Computed values

We ran r2SCAN+rVV10 on the etch step (*Si)GeHCl2 → *SiH + GeCl2(g) (GeCl2 leaving) on H-Si(111) surface with each top Si atom singly terminated (1.15 nm² cell) and found that its Si-H distance at the transition state (a bond that the reaction forms) is 1.92 Å, its Ge-H distance at the transition state (a bond that the reaction breaks) is 1.72 Å, its Ge-Si distance at the transition state (a bond that the reaction breaks) is 2.44 Å and its lower bound on the transition state's imaginary frequency is 270 cm-1.
When oxygen vacancy in TiN(001)/m-HfO<sub>2</sub>(010)/TiN(001) stack with 3.7 extra O atoms per nm² (2.0 Å from the electrode's outer plane at interface 2, at a site bonded to 2 Hf + 1 Ti, 9.4×10¹³ per cm²) is calculated with DFT-PBEsol (remark: one site in one model; the defect moves or rebonds away from this site; includes another atom's leaving its site), the number of Bader electrons that the electrode gains from the defect is 1.04.
When chlorine adatom on the bare monoclinic HfO<sub>2</sub> (001) facet (coverage 0.95 per nm²) is calculated with HSE06-D3//r2SCAN+rVV10 (remark: not checked against measurements; the surface is metastable, as it has a lower form; a bond of the surface opens), the adsorption energy (negative if bound) is -2.25 eV and the adsorption energy (against half a free Cl2 molecule) is -0.94 eV.
When a surface Rh atom (bonded to 9 Rh, and to N of the adsorbate; 0.2 Å above the adsorbate-free surface's top heavy atom; one of 2 alike) beside the adsorbed product of the step Hf(NMe2)4 → Hf(NMe2)3* + NMe2* on clean Rh(111) (coverage 1.01 per nm²) is calculated with RPBE ΔSCF on r2SCAN+rVV10 geometries (remark: its lab check passed, but had no case like this; the product may have lower forms), the core-level Rh 3d5/2 binding energy (from the Fermi level, calibrated to one measured line) is 307.01 eV and the core-level Rh 3d5/2 binding-energy shift (relative to the substrate's own line) is -0.21 eV.
When commensurately strained AlAs epilayer on GaAs(001) (interface 1) is calculated with DFT (r2SCAN) (remark: not checked against measurements), the conduction band offset (CBM of AlAs less that of GaAs) is 0.34 eV.
We ran B2GP-PLYP-D3(BJ)//ωB97X-D3(BJ) on gaseous SeHF (name: fluorohydridoselenium) and found that its adiabatic electron affinity is 1.13 eV.
When the surface step SiI* + H* → HI* + Si* over Si-terminated Mo<sub>3</sub>Si(110) is calculated with RPBE//rev-vdW-DF2 (remark: the path may rise further; only an estimate, as no saddle converged), the activation barrier from the separately adsorbed reactants is 1.58 eV.
We ran rev-vdW-DF2//r2SCAN+rVV10 on dicobalt hexacarbonyl tert-butylacetylene adsorbed on amorphous SiO2 with 4.1 Si-CH3 per nm² (coverage 0.69 per nm², intact) (remark: not checked against measurements; one small patch, and a learned potential made the glass) and found that its adsorption energy (negative if bound) is -0.64 eV.
When an O atom (bonded to 2 In, 1 Ga and 1 Zn; 2.47 Å from the defect) at an O vacancy holding one H (charge -1; as H on metal; the missing O was bonded to 2 In and 1 Ga; nearest metals Ga at 2.1 Å, Ga at 2.3 Å, In at 2.6 Å, In at 2.8 Å and In at 3.5 Å) in amorphous InGaZnO4 is calculated with DFT (r2SCAN) (remark: such values missed their lab check; a learned potential made the glass; it may ionize in a larger cell; metals trap two of the electrons, and in HSE06 such forms are almost never as stable as charge +1), the quadrupole coupling C_Q of ¹⁷O is 2.84 MHz and the field-gradient asymmetry η is 0.13.
When Mn-for-Ni substitution at the (011) twin interface in MnP-type NiSi (one solute atom per 0.66 nm²) is calculated with RPBE (remark: not checked against measurements), the segregation energy from a substitutional site in bulk NiSi (negative if bound) (most stable site) is -0.08 eV.
When the Sn<sub>Ni</sub> defect in nickel (space group Fm-3m) is calculated with RPBE (remark: this method missed its lab check), the relaxation volume is 9.1 Å³, the slope of the formation energy with tensile biaxial strain in the (111) plane is -144 meV/% and the slope of the formation energy with tensile strain under uniaxial stress along [100] is -29 meV/%.
When AlH<sub>2</sub>(N(CH<sub>3</sub>)<sub>3</sub>)* → AlH<sub>2</sub>* + N(CH<sub>3</sub>)<sub>3</sub>* on Al/Sc-terminated Al<sub>3</sub>Sc(111) is calculated with RPBE//rev-vdW-DF2, the activation barrier from the adsorbed reactant is 0.53 eV.
We ran HSE06-D3(BJ)//r2SCAN+rVV10 on the reaction N (adatom) + Si (top layer) → N (top layer) + Si (adatom) (an adatom's exchange into the top layer) on clean Si(001)-2×1, strained by +3.0% in its plane (2.51 nm² cell) (remark: not checked against measurements; a bare dimer is flat rather than buckled in some state; its electronic state is in doubt; on this stretched face a flat dimer may be lower) and found that its reaction energy is 0.73 eV.
When the reaction Hf(NEtMe)4 → Hf(NEtMe)3* + NEtMe* (dissociative adsorption) on TiN(100) surface, no adsorbates or surface termination groups (1.16 nm² cell) is calculated with rev-vdW-DF2//r2SCAN+rVV10 (remark: r2SCAN+rVV10 missed its lab check on barriers; crowded by its periodic images; its electronic state is in doubt), the activation barrier (from the adsorbed state) is 0.98 eV and the overall barrier (largest rise from any state to a later one) is 0.98 eV.
We ran r2SCAN-D4/SMD//B3LYP-D4 with no outer waters on H<sub>3</sub>PO<sub>4</sub> binding to [TiO(H<sub>2</sub>O)<sub>5</sub>]²⁺ in water (giving [TiO(H<sub>3</sub>PO<sub>4</sub>)(H<sub>2</sub>O)<sub>4</sub>]²⁺ + H<sub>2</sub>O) (ligand, in any protonation state: phosphate) (remark: not checked against measurements, and ωB97M-V/SMD's mean absolute error on binding constants is 8.1 log units) and found that its log10 of the equilibrium constant at 25 °C is 0.4.
We ran harmonic transition-state theory on RPBE//rev-vdW-DF2 on the reaction CF2O* → CFO* + F* on Ru(0001) and found that its log10 of the forward rate constant in s⁻¹ (200 °C) is 11.5, its log10 of the forward rate constant in s⁻¹ (300 °C) is 11.7, its log10 of the forward rate constant in s⁻¹ (400 °C) is 11.8, its log10 of the backward rate constant in s⁻¹ (300 °C, per site at unit coverages) is 2.4 and its log10 of the reaction probability per collision from the gas (300 °C) is -5.7.
We ran DFT (r2SCAN) on Zn at the Cu(111)/β-Si<sub>3</sub>N<sub>4</sub>(0001) coincidence interface (one solute atom per 0.50 nm², matched at 9:1 surface cells, rotated by 0°, Si3N4 strained by -0.3% and -0.3%) (remark: this method missed its lab check; an idealized interface, with no sites tried inside the Si3N4; the conductor would break within itself first; the fracture surfaces are metastable) and found that its Rice-Wang change in the work of separation per solute atom (negative if embrittling) (solute on the Cu fracture surface) is -0.21 eV and its change in the work of separation per area (solute on the Cu fracture surface) is -0.07 J/m².
When methoxo(methyl)bis(methylcyclopentadienyl)hafnium adsorbed on a full inhibitor layer of butylphosphonic acid (bound by BuPO3H2 → PC4H10O3* + ½ H2; 5.4 per nm²) on clean Cu(111) (1.48 nm² cell) is calculated with optB88-vdW//r2SCAN+rVV10 (remark: not checked against measurements), the molecular adsorption energy (negative if bound) is -0.77 eV.
When hydrogen interstitial in a-In<sub>2</sub>O<sub>3</sub> is calculated with DD-PBE0 (remark: a learned potential made the glass; the activation energy is too high, to judge by measurements), the standard deviation over samples of the long-range migration barrier from the deepest site (charge +1) is 0.08 eV.
When Mo-doped monoclinic ZrO<sub>2</sub> (P21/c) with 12.5% of cation sites doped and charge-compensating cation vacancies on 6.25% of cation sites (stress-free, one quasi-random Zr26Mo4O64 cell) is calculated with hybrid DFT (HSE06) (remark: not checked against measurements), the calculated band gap (counting any defect levels) is 3.63 eV.
We ran rev-vdW-DF2 on the loss of SiH<sub>3</sub> from adsorbed cyclo[CH(SiH<sub>3</sub>)CHCHCHCH] to give Cp(ads) and SiH<sub>3</sub>(ads) on C49-TiSi<sub>2</sub>(021) terminated by silicon (cell setting a < c < b) (remark: not checked against measurements) and found that its reaction energy (each species adsorbed separately) is 0.06 eV.
We ran ωB97M-V/C-PCM//B3LYP-D4 on H<sub>3</sub>O⁺-assisted hydrolysis of Si(OSiH<sub>3</sub>)(OH)<sub>2</sub>–CH<sub>3</sub> (a cluster mimicking low-k organosilica) at the Si–C bond in water (3 further explicit waters, etchant at 1 mol/L, dissociative path) (remark: this method missed its lab check; no saddle was found, so a constrained structure stands in for it; in ωB97M-V/SMD it lies below a neighboring minimum, so is no barrier from that side; probably too high, as the hydronium must stay beside the bond) and found that its Gibbs energy of the second transition state relative to the separated reactants (Si-O forms and H transfer, 25 °C) is 147.4 kJ/mol.
When Si (Fd-3m) doped with 1.56 at.% substitutional Ga (7.7×10²⁰ cm⁻³) (periodic array of neutral dopants, at the undoped r2SCAN lattice, no spin-orbit coupling) is calculated with LAK on r2SCAN geometries (remark: not checked against measurements), the Fermi level below the valence band edge is 0.240 eV and the Fermi level below the conduction band edge is 1.297 eV.
We ran DFT (r2SCAN) on a Zn atom (with a share of the trapped electrons; neighbours O at 1.94, 1.96 and 2.12 Å; nearest metal In at 2.57 Å; 2.65 Å from the defect) at interstitial H (charge -1; as a hydroxyl; nearest metals Ga at 2.5 Å, Ga at 2.6 Å, Zn at 2.6 Å, In at 2.8 Å and Ga at 2.8 Å) in amorphous 1:2:1 indium-gallium-zinc oxide (remark: not checked against measurements; a learned potential made the glass; it may ionize in a larger cell; metals trap two of the electrons, and in HSE06 such forms are almost never as stable as charge +1; without the cell's charged background, about 0.2 eV higher per unit of positive charge; with the core hole its sign may differ) and found that its initial-state Zn 1s binding-energy shift (relative to its element's mean in the defect-free film) is 0.16 eV and its initial-state Zn 1s binding-energy shift (relative to the same atom without the defect) is 0.58 eV.
When the Ga<sub>Li</sub> defect in LiNbO3-type lithium tantalate is calculated with r2SCAN with HSE06 band edges (remark: the host's gap is unsure), the transition level above valence band (+2/0) is 5.03 eV and the transition level below conduction band (+2/0) is 0.41 eV.
When an adlayer of MoCp on Si-terminated tetragonal MoSi2(112) (1.65 nm² cell) is calculated with RPBE//rev-vdW-DF2 (remark: not checked against measurements), the mean formation energy per adsorbate (0.6 per nm², against Mo(s), CH4(g) and H2(g)) is 4.60 eV, the mean formation energy per adsorbate (1.2 per nm², against Mo(s), CH4(g) and H2(g)) is 4.54 eV, the mean formation energy per adsorbate (1.8 per nm², against Mo(s), CH4(g) and H2(g)) is 4.67 eV, the mean formation energy per adsorbate (2.4 per nm², against Mo(s), CH4(g) and H2(g)) is 4.72 eV, the mean formation energy per adsorbate (3.0 per nm², against Mo(s), CH4(g) and H2(g)) is 5.23 eV and the mean formation energy per adsorbate (3.6 per nm², against Mo(s), CH4(g) and H2(g)) is 5.59 eV.
When Rh on Zr's site in monoclinic ZrO2 (space group P21/c) (net spin 2 μB at charge +1 and 1 μB at charge 0) is calculated with DFT (r2SCAN) (remark: such values missed their lab check), the relaxation energy (charge +1, from the geometry of charge 0) is 0.60 eV, the Huang Rhys factor (charge +1, from the geometry of charge 0) is 12, the effective phonon energy (charge +1, along the +1/0 configuration coordinate) is 37 meV, the relaxation energy (charge 0, from the geometry of charge +1) is 0.72 eV, the Huang Rhys factor (charge 0, from the geometry of charge +1) is 15 and the effective phonon energy (charge 0, along the +1/0 configuration coordinate) is 39 meV.
We ran hybrid DFT (HSE06) on vacant O site near the boundary between non-crystalline HfO<sub>2</sub> and non-crystalline In<sub>2</sub>O<sub>3</sub> (0.7 Å into the amorphous HfO2 from interface 2, at a site bonded to 2 Hf + 2 In) (remark: one site in one model; one charge is only metastable; a nearby site is lower; a lower state of another sort isn't counted; not converged with the cell's size; a lower structure may be missing; this method missed its lab check) and found that its transition level above valence band of amorphous In2O3 (+2/0) is 3.37 eV, its transition level below conduction band of amorphous In2O3 (+2/0) is -1.34 eV, its transition level above valence band of amorphous HfO2 (+2/0) is 3.38 eV and its transition level below conduction band of amorphous HfO2 (+2/0) is 2.18 eV.
We ran rev-vdW-DF2 on the reaction CH3F* → CH3* + F* on Al-terminated Al3Ti(110) and found that its C-F distance in the transition state (breaking bond) is 1.88 Å, its magnitude of the transition state's imaginary frequency (rigid slab) is 488 cm-1, its net Bader charge on the adsorbate in the transition state is -0.47 e and its zero-point correction to the forward barrier is -0.10 eV.
When Cl on Al's site in Cu3Al (space group Pmmn) (with the a axis shorter than b) is calculated with r2SCAN + defect scattering theory (remark: not checked against measurements), the residual resistivity in the dilute limit (averaged over directions) is 14.4 μΩ cm per at.%, the residual resistivity in the dilute limit (along a) is 11.6 μΩ cm per at.%, the residual resistivity in the dilute limit (along b) is 16.2 μΩ cm per at.% and the residual resistivity in the dilute limit (along c) is 15.4 μΩ cm per at.%.
We ran rev-vdW-DF2 on the reaction Mo(CH2CHCH2)Cp(CO)2* + O* → MoCp(CO)2* + CH2CH(CH2)O* on Mo(110) (remark: this method puts whole depositions too far uphill) and found that its reaction energy (each species adsorbed separately) is 0.59 eV.
We ran LC-ωPBE-D3(BJ)/SMD//B3LYP-D4 with no outer waters on the aqueous conversion of [WO2(C6H6O7)(OH)]⁻ (distorted octahedral, singlet, ligand bound by 1 alcohol O and 2 carboxyl O, protonated at carboxyl O ×2) to [WO(C6H5O7)(OH)2]⁻ (octahedral, singlet, ligand bound by 1 alcohol O and 2 carboxyl O, protonated at carboxyl O) (balanced by liquid water; ligand, in any protonation state: citrate) (remark: not checked against measurements) and found that its standard Gibbs energy change at 25 °C is -9.1 kJ/mol.